CmCd3O4 (space group Pm-3m) / LDA+U+SOC / highest spin moment of any atom: 6.383 μ_B / maximum absolute local orbital moment: 0.117 μ_B
Ac4Se2TeSH4 (space group C2/m) / mTASK / hole effective mass m_h* harmonically averaged over directions: 1.540 mₑ